Calculated properties

| compound | symmetry | functional | remark | calculated band gap [eV] |
|---|---|---|---|---|
| Sc4SnS2 | R-3m | r2SCAN | - | 0.00 |
| Na3HfNbSi3O12 | Cc | HSE06 | - | 4.82 |
| Hf2Bi | C2/m | r²SCAN+rVV10 | - | 0.00 |
| CsTlHg2Se4 | I222 | HSE06 | - | 2.15 |
| Li2CdSn | Fm-3m | r2SCAN | - | 0.00 |
| TbTi2Ga4 | I4/mmm | r2SCAN | 4f levels left out | 0.00 |
| TaRuSb | F-43m | r2SCAN | - | 0.86 |
| KAlMo2O8 | P-3m1 | HSE06 | - | 5.42 |